r2SCAN (on a learned potential's structures, which DFT didn't relax again where its forces were small, with any size correction from that potential's own relaxations) run on AgMnF₄ [P2₁/c, no. 14] (remark: here with no correction for the supercell's size) finished: 3D F vacancy migration barrier = 0.509 eV